HSE06 ΔSCF on r2SCAN+rVV10 geometries run on fluorinated monoclinic HfO2(-111) surface (18.3 F/nm²), surface Hf atom (bonded to 3 O and 4 F, and to N of the adsorbate; 1.8 Å below the adsorbate-free surface's top heavy atom) beside intact adsorbed NMe3, coverage = 0.76/nm2 (remark: its lab check passed, but had no case like this; the surface is metastable, as it has a lower form; a bond of the surface opens; less sure for a transition metal in a compound) finished: XPS chemical shift of Hf 4f7/2 from the substrate component = 1.11 eV